When the (B(C) + B(C)) complex in 3C-SiC [F4̄3m] (3C polytype, charge -1, spin 1/2, about C2v symmetry, nucleus: Si with 3 C at 1.89 to 1.91 Å and 1 B at 1.96 Å, 1.96 Å from the atom with the most spin, mean of 2 alike) is calculated with hybrid DFT (HSE06), the net spin on the atom (in its Voronoi cell) is 0.064 electrons, the net s spin on the atom (in its PAW sphere) is 0.007 electrons, the net p spin on the atom (in its PAW sphere) is 0.032 electrons and the net d spin on the atom (in its PAW sphere) is 0.008 electrons.
When the (C(O) + Ti(Hf)) complex in o-HfO₂ [Pca2₁] (charge +1, spin 1/2, on the O site with 3 Hf at a mean 2.10 Å, about C1 symmetry, nucleus: Hf with 7 O at 2.09 to 2.27 Å, 3.11 Å from the atom with the most spin) is calculated with PBEsol on HSE06 geometries (remark: this charge is never the stable one; the electron may be partly the host's own), the net spin on the atom (in its Voronoi cell) is 0.011 electrons.
We ran r²SCAN on HSE06 geometries on the (Mg(Hf) + W(Hf)) complex in ordered Hf₀.₅Zr₀.₅O₂ [Pc] (polar orthorhombic phase, Hf and Zr in alternate (001) planes, charge -1, spin 1/2, about C1 symmetry, nucleus: O with 1 W at 1.92 Å and 2 Zr at 2.11 to 2.19 Å, 1.92 Å from the atom with the most spin) and found that its net spin on the atom (in its Voronoi cell) is 0.020 electrons.
We ran PBEsol on HSE06 geometries on Sr on Zr's site in monoclinic ZrO2 [P21/c] (charge -1, spin 1/2, about C1 symmetry, nucleus: Sr with 7 O at 2.29 to 2.49 Å, part of the defect, 2.38 Å from the atom with the most spin) (remark: this charge is never the stable one) and found that its net spin on the atom (in its Voronoi cell) is 0.018 electrons.